Relaxed structures from a DFT study of the aqueous equilibrium [As(C2H4NO2)(OH)5]⁻ + C2H5NO2 ⇌ [AsO(C2H4NO2)2(OH)2]⁻ + 2 H2O; ligand, in any protonation state: glycinate

They can include metastable forms and fragments. Learned potentials proposed many of the starting structures.

A dissolved species (1 As, 4 C, 10 H, 2 N and 7 O atoms, charge -1, singlet), relaxed in B3LYP-D4 in a continuum of water:
24
pbc="F F F"
As -0.56 -0.033 0.014
N -0.316 -1.94 -0.802
C -0.409 -3.134 0.069
C 0.853 -3.42 0.89
O 1.763 -2.533 0.932
O 0.897 -4.525 1.47
H 0.559 -1.954 -1.339
H -1.068 -1.986 -1.497
H -0.623 -4.014 -0.553
H -1.254 -2.997 0.759
N -0.631 1.938 0.689
C 0.465 2.91 0.45
C 0.471 3.525 -0.953
O 1.213 4.516 -1.12
O -0.262 2.997 -1.847
H -1.525 2.325 0.365
H -0.739 1.812 1.701
H 1.425 2.405 0.62
H 0.381 3.725 1.183
O 1.021 -0.097 0.749
O -1.953 -0.423 0.822
O -0.572 0.474 -1.656
H 1.357 -1.064 0.796
H -0.495 1.493 -1.741

A dissolved species with 12 outer waters (1 As, 4 C, 34 H, 2 N and 19 O atoms, charge -1, singlet), relaxed in B3LYP-D4 in a continuum of water:
60
pbc="F F F"
As -0.352 0.099 -0.334
N -0.182 -1.608 -1.463
C -0.207 -2.942 -0.82
C 1.144 -3.407 -0.281
O 2.051 -2.532 -0.113
O 1.255 -4.625 -0.023
H 0.652 -1.516 -2.055
H -1 -1.542 -2.105
H -0.572 -3.68 -1.547
H -0.92 -2.922 0.015
N -0.4 1.858 0.712
C 0.703 2.844 0.655
C 0.651 3.783 -0.55
O 1.362 4.81 -0.49
O -0.088 3.467 -1.536
H -1.291 2.311 0.48
H -0.499 1.549 1.702
H 1.662 2.306 0.637
H 0.68 3.451 1.571
O 1.1 -0.243 0.565
O -1.883 -0.316 0.216
O -0.154 0.909 -1.868
H 1.522 -1.122 0.277
H -0.177 1.919 -1.766
O -2.571 -1.459 -3.066
H -2.972 -0.614 -2.755
H -2.525 -1.391 -4.031
O 6.629 -2.596 -0.087
H 5.78 -2.823 0.366
H 6.511 -2.903 -0.998
O -3.55 0.752 -1.683
H -3.023 0.385 -0.929
H -4.478 0.603 -1.443
O 1.358 6.444 -2.688
H 1.331 5.828 -1.913
H 0.733 6.061 -3.321
O -3.328 0.896 2.204
H -3.438 1.828 1.903
H -2.843 0.454 1.466
O -0.897 1.079 3.45
H -0.856 1.846 4.041
H -1.845 1.021 3.168
O 3.343 -5.753 1.319
H 2.566 -5.358 0.844
H 2.992 -6.051 2.171
O -3.476 3.543 1.359
H -3.289 3.553 0.385
H -4.346 3.96 1.454
O -2.9 3.433 -1.306
H -1.927 3.484 -1.419
H -3.13 2.496 -1.508
O -3.55 -2.44 -0.451
H -2.928 -1.737 -0.155
H -3.418 -2.443 -1.414
O 4.301 -3.156 1.259
H 3.502 -2.892 0.733
H 4.143 -4.116 1.413
O 4.188 -1.704 3.601
H 4.615 -0.86 3.395
H 4.239 -2.222 2.761
